First-principles data

* CuInPdY [F-43m]: PET-OMat-S (machine-learned potential) aggregate compressional wave velocity VP 3.664 km s⁻¹, speed of sound (shear waves, polycrystal) 1.275 km s⁻¹, Debye temperature from elastic constants 161.1 K
* InAlGa2AsSb3 [Pm]: PET-MAD-S 1.6 (machine-learned potential) aggregate compressional wave velocity VP 4.076 km s⁻¹, speed of sound (shear waves, polycrystal) 2.285 km s⁻¹, Debye temperature from elastic constants 246.7 K
* FeNi7 [Fm-3m]: MACE-MPA-0 (machine-learned potential) aggregate compressional wave velocity VP 6.179 km s⁻¹, speed of sound (shear waves, polycrystal) 3.313 km s⁻¹, Debye temperature from elastic constants 494.9 K
* Al4InP5 [Cm]: DFT (PBEsol) aggregate compressional wave velocity VP 6.886 km s⁻¹, speed of sound (shear waves, polycrystal) 3.806 km s⁻¹, Debye temperature from elastic constants 455.3 K
* BrCl2I3Li6 [P1]: DFT (PBEsol) aggregate compressional wave velocity VP 3.021 km s⁻¹, speed of sound (shear waves, polycrystal) 1.426 km s⁻¹, Debye temperature from elastic constants 160.8 K
* CSi6Sn3 [Cm]: DFT (PBEsol) aggregate compressional wave velocity VP 5.984 km s⁻¹, speed of sound (shear waves, polycrystal) 3.466 km s⁻¹, Debye temperature from elastic constants 411.7 K
* Cu2Mg3Sr6Zn [Cmmm]: DFT (PBEsol) aggregate compressional wave velocity VP 3.612 km s⁻¹, speed of sound (shear waves, polycrystal) 2.107 km s⁻¹, Debye temperature from elastic constants 223.3 K
* CuInSb [P21/m]: DFT (PBEsol) aggregate compressional wave velocity VP 3.094 km s⁻¹, speed of sound (shear waves, polycrystal) 1.264 km s⁻¹, Debye temperature from elastic constants 153.3 K
* Sr2CaMg6Sb6 [P-31m]: DFT (PBEsol) aggregate compressional wave velocity VP 4.316 km s⁻¹, speed of sound (shear waves, polycrystal) 2.552 km s⁻¹, Debye temperature from elastic constants 273.6 K
* AlGaSb2 [Pmm2]: DFT (PBEsol) aggregate compressional wave velocity VP 4.367 km s⁻¹, speed of sound (shear waves, polycrystal) 2.487 km s⁻¹, Debye temperature from elastic constants 268.3 K
* La5Si [Cmmm]: DFT (PBEsol) aggregate compressional wave velocity VP 3.145 km s⁻¹, speed of sound (shear waves, polycrystal) 1.763 km s⁻¹, Debye temperature from elastic constants 189.2 K
* C4HfNb3 [Pm-3m]: SevenNet-0 (machine-learned potential) aggregate compressional wave velocity VP 7.339 km s⁻¹, speed of sound (shear waves, polycrystal) 4.014 km s⁻¹, Debye temperature from elastic constants 587.5 K
* half-Heusler AsCoTi [F-43m]: PET-OMAD-S (machine-learned potential) aggregate compressional wave velocity VP 6.003 km s⁻¹, speed of sound (shear waves, polycrystal) 3.403 km s⁻¹, Debye temperature from elastic constants 465.3 K
* Hf2SiGe [Pmn21]: HSE06 hybrid DFT aggregate compressional wave velocity VP 4.968 km s⁻¹, speed of sound (shear waves, polycrystal) 2.855 km s⁻¹, Debye temperature from elastic constants 363.1 K
* BeTi [Pm-3m]: DFT (PBEsol) aggregate compressional wave velocity VP 7.797 km s⁻¹, speed of sound (shear waves, polycrystal) 4.490 km s⁻¹, Debye temperature from elastic constants 643.9 K
* AlAuCu [Ama2]: DFT (PBEsol) aggregate compressional wave velocity VP 4.294 km s⁻¹, speed of sound (shear waves, polycrystal) 1.918 km s⁻¹, Debye temperature from elastic constants 266.1 K
* AuCuZn4 [C2/m]: DFT (PBEsol) aggregate compressional wave velocity VP 4.002 km s⁻¹, speed of sound (shear waves, polycrystal) 1.739 km s⁻¹, Debye temperature from elastic constants 243.5 K
* Al3Ti2W [Cmmm]: DFT (PBEsol) aggregate compressional wave velocity VP 6.052 km s⁻¹, speed of sound (shear waves, polycrystal) 3.303 km s⁻¹, Debye temperature from elastic constants 440.8 K
* As4CdMgSi2 [I-4]: DFT-LDA aggregate compressional wave velocity VP 5.003 km s⁻¹, speed of sound (shear waves, polycrystal) 2.662 km s⁻¹, Debye temperature from elastic constants 311.9 K
* Ge4S4SeSn2Te [Cm]: r2SCAN meta-GGA (remark: doubtful: it relaxed to a cell whose proportions differ from the given one's by over 8%) aggregate compressional wave velocity VP 3.202 km s⁻¹, speed of sound (shear waves, polycrystal) 1.859 km s⁻¹, Debye temperature from elastic constants 211.4 K
* MgNbNiRu [F-43m]: SevenNet-l3i5 (machine-learned potential) aggregate compressional wave velocity VP 5.476 km s⁻¹, speed of sound (shear waves, polycrystal) 2.338 km s⁻¹, Debye temperature from elastic constants 319.1 K
* IrSbTe [P213]: PET-OMAD-S (machine-learned potential) aggregate compressional wave velocity VP 4.529 km s⁻¹, speed of sound (shear waves, polycrystal) 2.611 km s⁻¹, Debye temperature from elastic constants 308.1 K
* Fe3Se4 [Fd-3m]: r2SCAN meta-GGA (remark: not the ground state; doubtful) aggregate compressional wave velocity VP 4.186 km s⁻¹, speed of sound (shear waves, polycrystal) 1.971 km s⁻¹, Debye temperature from elastic constants 242.3 K
* Ca3Pt6ScY2 [C2]: DFT (PBEsol) aggregate compressional wave velocity VP 3.641 km s⁻¹, speed of sound (shear waves, polycrystal) 1.797 km s⁻¹, Debye temperature from elastic constants 217.3 K
* AuCuY2 [Fm-3m]: PET-OMAD-S (machine-learned potential) aggregate compressional wave velocity VP 3.839 km s⁻¹, speed of sound (shear waves, polycrystal) 1.946 km s⁻¹, Debye temperature from elastic constants 234.2 K
* Ti3GaN4 [Pm-3m]: r2SCAN meta-GGA aggregate compressional wave velocity VP 8.897 km s⁻¹, speed of sound (shear waves, polycrystal) 5.009 km s⁻¹, Debye temperature from elastic constants 779.9 K
* As2La6SbTe3 [C2/m]: DFT (PBEsol) aggregate compressional wave velocity VP 4.097 km s⁻¹, speed of sound (shear waves, polycrystal) 2.272 km s⁻¹, Debye temperature from elastic constants 238.8 K
* C2MoSiW2 [Cm]: DFT (PBEsol) aggregate compressional wave velocity VP 6.545 km s⁻¹, speed of sound (shear waves, polycrystal) 3.683 km s⁻¹, Debye temperature from elastic constants 536.2 K
* Hf5Zr3S4 [Cm]: DFT (PBEsol) aggregate compressional wave velocity VP 4.742 km s⁻¹, speed of sound (shear waves, polycrystal) 2.402 km s⁻¹, Debye temperature from elastic constants 299.8 K
* Ga6InP7 [Imm2]: DFT (PBEsol) aggregate compressional wave velocity VP 5.862 km s⁻¹, speed of sound (shear waves, polycrystal) 3.386 km s⁻¹, Debye temperature from elastic constants 407.0 K
* HfMn4Zr [F-43m]: PET-OMat-S (machine-learned potential) aggregate compressional wave velocity VP 4.412 km s⁻¹, speed of sound (shear waves, polycrystal) 1.842 km s⁻¹, Debye temperature from elastic constants 255.8 K
* AlGaIn2P2Sb2 [Cm]: DFT (PBEsol) aggregate compressional wave velocity VP 4.535 km s⁻¹, speed of sound (shear waves, polycrystal) 2.516 km s⁻¹, Debye temperature from elastic constants 278.8 K